formula	space group	system	method	result	experiment
SnSi3Ge4	R3m	-3.6% biaxial strain in the (10-10) plane	LDA	lattice parameter a 4.021 Å; cell parameter along the c axis 37.80 Å; density 4.793 g/cm^3; avg. NN distance r_NN 2.356 Å; shortest bond length from Si to its first coordination sphere 2.313 Å; largest Si–ligand distance in the first coordination shell 2.413 Å	-
germanium(II) selenide (GeSe)	-	2D sheet, uniaxial ΔL/L_0 = +1% along the in-plane direction orthogonal to a shortest lattice vector	PBEsol	calculated VBM–CBM gap 0.81 eV	-
MnFeGe	P6_3/mmc	+1% biaxial strain in (0001), no Poisson relaxation	PBEsol	calculated VBM–CBM gap 0.00 eV	-
PdFe	P-6m2	cell parameters taken from CoFe	revPBE	electronic DOS in a window of about ±0.2 eV centered on the Fermi energy 1.194 states/eV per atom; average electron speed at the Fermi level 3.055 10⁵ m/s; spin polarisation near the Fermi level 26.54 %; max. atomic spin moment m_s 2.124 μB	unstrained PdFe (CuAu (L1_0) type, ordered, P4/mmm): ordered moment = 2.9 μB (for Fe, extrapolated to 0 K, neutron diffraction and magnetization)